DFT results

- NaHf2ZrO6 (space group Cm): DFT (PBEsol) E_f -3.2 eV/atom
- Rb₂NbCl₆ (rubidium niobium chloride) (space group Fm3̄m, #225), Sb incorporated on the Nb sublattice, 1/4 substitution: DFT (r2SCAN) cell length a 10.17 angstrom, average distance from the impurity site to the 6 nearest atoms 2.646 angstrom, relative change in volume per atom 3.042 %
- La₈RuIrPt₂ intermetallic (space group P2/m, #10): DFT (r2SCAN) density of states within about 0.4 eV of the Fermi energy 0.945 states/eV per atom
- La₂YIn₃Te₆ (lanthanum yttrium indium telluride) (space group C2/m, #12), (010) facet, 13.3 Å thick layer: PET-OMat-S (machine-learned potential) γ_surf 0.4 J/m^2
- ScPtGe (scandium platinum germanide) (space group Pnma, #62): optB88-vdW density of states within about 0.4 eV of the Fermi energy 0.437 states/eV per atom
- Cu₄Sn₃Bi intermetallic (space group Pmm2, #25): vdW-DF-cx volume per atom 20 Å3/atom
- MnPdO₄ (manganese palladium oxide) (space group C2/m, #12): rVV10 (remark: not the ground state) largest atomic spin magnetic moment 2.588 μ_B
- MgTe2 (space group Pnnm), (010) surface, 10.6 Å film: hybrid DFT (HSE06) calculated E_gap 1.4 eV
- lanthanum yttrium oxide (space group P6̄m2, #187), neutral Y antisite on the La site, relative to the pure elements, supercell of 45 atoms: DFT (r2SCAN) E_f -0.4 eV
- Pd₂AgSn intermetallic (space group Fm3̄m, #225), (110) facet, 6.8 Å thick layer: r2SCAN+SOC density of states within about 0.2 eV of the Fermi energy 0.463 states/eV per atom
- Ga₈Co₄Mg₄CaSr₂Ba (space group I4/mmm, #139): DFT (PBEsol) volume per atom 20 Å3/atom
- ordered Cd₀.₈Zn₀.₂O (space group R3m, #160), Cu incorporated on the Zn sublattice, 1/4 substitution: r2SCAN+rVV10 M_tot per cell 1.031 μ_B, largest atomic spin magnetic moment 0.654 μ_B